Simulation summary

When Mo$_4$Ta [I4/m] ((001) in-plane biaxial strain of +3.6%) is calculated with CHGNet 0.3.0 (machine-learned potential) (remark: without LO-TO splitting), the highest optical phonon frequency at Γ is 133 1/cm. When NSc$_3$Si [P4/mbm] is calculated with MACE-MPA-0 (machine-learned potential), the G$_H$ is 69.36 GPa, the Hill Young's modulus E$_H$ is 173.6 GPa, the elastic modulus C$_{11}$ is 208.6 GPa, the elastic modulus C$_{12}$ is 58.21 GPa, the elastic modulus C$_{13}$ is 78.64 GPa and the elastic modulus C$_{33}$ is 200.0 GPa. We ran BEEF-vdW on Ba$_2$HfO$_6$Pd [Fm$\bar{3}$m] (remark: doubtful) and found that its CBM effective mass is 0.43 m₀. We ran BEEF-vdW on NiSiZr [Imma] and found that its density of states within about 0.2 eV of the Fermi energy is 0.962 states/eV per atom. When YFe2P2 [I4/mmm] (on the lattice of YRu2P2) is calculated with HSE12s, the density of states within about 0.2 eV of the Fermi energy is 0.237 states/eV per atom. When NbTaSi2C4 [P3m1] (-2.4% uniaxial strain along [11-20]) is calculated with r²SCAN (remark: without LO-TO splitting), the highest optical phonon frequency at Γ is 737 1/cm. We ran rVV10 on Ni$_5$SbTe$_2$ [I4/mmm] and found that its average volume per atom is 18 Å³/atom. When Ag$_2$CaSr [Fm$\bar{3}$m] is calculated with GGA-PBEsol, the lowest zone-centre optic mode frequency (negative when imaginary) is 54.52 1/cm, the electron-phonon mass enhancement parameter λ is 0.383 and the mean free path of electrons at room temperature is 7.973 nm. We ran DFT-LDA on AlPSSe$_3$ [P1] and found that its orientationally averaged electronic relative permittivity ε$_r$,∞ is 6.320 and its n$_{avg}$ (long-wavelength limit, mean over directions) is 2.514. When CdSe$_4$Zn$_3$ [R3m] ((11$\bar{2}$0) in-plane biaxial strain of -2.4%) is calculated with r²SCAN, the average volume per atom is 24 Å³/atom. We ran PET-OMat-S (machine-learned potential) on HfZrN2Se [C2/m] and found that its G$_H$ is 81.98 GPa, its Hill Young's modulus E$_H$ is 207.5 GPa, its highest Gamma-point phonon wavenumber of the calculated cell is 656.2 1/cm, its ΔE$_{mix}$ vs. P$\bar{3}$m1 Hf$_2$N$_2$Se and P$\bar{3}$m1 Zr$_2$N$_2$Se is 0.286 meV atom⁻¹, its Poisson's ratio (Voigt–Reuss–Hill average) is 0.266 and its polycrystalline P-wave velocity is 5.604 km s⁻¹. When Al$_2$Hf$_6$Pt [P$\bar{6}$2m] ((11$\bar{2}$0) in-plane biaxial strain of -2%) is calculated with r²SCAN, the density of states within about 0.2 eV of the Fermi energy is 0.714 states/eV per atom, the strain energy per atom is 11.87 meV atom⁻¹ and the average in-plane normal stress (+ tensile, − compressive) is -4.868 GPa.